DFT results

Task: estimate the r2SCAN with HSE06 band edges result for Na on Al's site in YAG (Y3Al5O12) in Ia-3d (on the 16a site with 6 O neighbours at a mean 1.92 Å) (remark: a further charge may be stable).
Answer: max. stable charge state q 0.00 e

Q: What does DD-RSH-CAM give for magnesium in an interstitial position (Mg<sub>i</sub>) in zincblende Ge<sub>0.5</sub>Si<sub>0.5</sub> (remark: a lower state may be missing; a further charge may be stable; this method missed its lab check)?
A: The max. stable charge state q is 2 e and the minimum stable charge q<sub>min</sub> is 0.00 e.

Q: What does DD-RSH-CAM give for iridium replacing carbon (Ir<sub>C</sub>) in 4H-carborundum (substitutional site 2a, coordination number 4 with Si ligands, mean bond length at the site 1.89 Å) (remark: a further charge may be stable)?
A: The max. stable charge state q is 1 e and the minimum stable charge q<sub>min</sub> is -1 e.

Q: What does r2SCAN with HSE06 band edges give for nitrogen in an interstitial position (N<sub>i</sub>) in ferroelectric lithium metatantalate in R3c, rhombohedral (remark: a lower state may be missing; a further charge may be stable)?
A: The max. stable charge state q is 3 e and the minimum stable charge q<sub>min</sub> is -3 e.

Task: estimate the hybrid DFT (HSE06) result for hydrogen in an interstitial position (H<sub>i</sub>) in ordered PbZr<sub>0.5</sub>Ti<sub>0.5</sub>O<sub>3</sub> in R3m, rhombohedral (remark: a lower state may be missing).
Answer: max. stable charge state q 1 e and minimum stable charge q<sub>min</sub> -1 e

Q: What does r2SCAN with HSE06 band edges give for gallium replacing zirconium (Ga<sub>Zr</sub>) in ordered Hf<sub>0.5</sub>Zr<sub>0.5</sub>O<sub>2</sub> in P-1, triclinic (atomically ordered alloy) (remark: this method missed its lab check)?
A: The max. stable charge state q is 1 e.

Q: What does dielectric-dependent range-separated hybrid r2SCAN give for a single-atom H adsorbate on free-standing puckered SnSe monolayer?
A: The upper limit of the stable charge-state range is 1 e and the most negative thermodynamically stable charge is -1 e.

Task: estimate the r2SCAN+rVV10 with HSE06 band edges result for aluminum in an interstitial position (Al<sub>i</sub>) in 2H-molybdenum(IV) telluride in P6<sub>3</sub>/mmc, hexagonal (remark: a lower state may be missing; a further charge may be stable; a charge may not be stable).
Answer: max. stable charge state q 2 e

Task: estimate the r2SCAN with HSE06 band edges result for silicon in an interstitial position (Si<sub>i</sub>) in zincblende zinc monoselenide (remark: a lower state may be missing; the guest may have taken a host atom's site).
Answer: max. stable charge state q 4 e

Task: estimate the r2SCAN with HSE06 band edges result for carbon in an interstitial position (C<sub>i</sub>) in hafnium(IV) oxide (HfO<sub>2</sub>) in P4<sub>2</sub>/nmc, tetragonal (remark: a lower state may be missing; a further charge may be stable).
Answer: max. stable charge state q 4 e and minimum stable charge q<sub>min</sub> 0.00 e

Q: What does hybrid DFT (HSE06) give for carbon in an interstitial position (C<sub>i</sub>) in cubic gallium monophosphide (remark: a lower state may be missing; this method missed its lab check)?
A: The max. stable charge state q is 1 e.

Q: What does hybrid DFT (HSE06) give for lithium replacing gallium (Li<sub>Ga</sub>) in IGZO (ZnInGaO<sub>4</sub>) in R3m, rhombohedral (remark: a charge may not be stable; the carriers may be the host's own)?
A: The max. stable charge state q is 2 e.